Computed values

According to rev-vdW-DF2, *Zn(C₂H₅)F → *Zn(C₂H₅) + *F over Rh(111) has a Zn-F distance in the transition state (breaking bond) of 2.39 Å, a magnitude of the transition state's imaginary frequency (rigid slab) of 25 cm-1, a net Bader charge on the adsorbate in the transition state of -0.23 e and a zero-point correction to the forward barrier of 0.00 eV.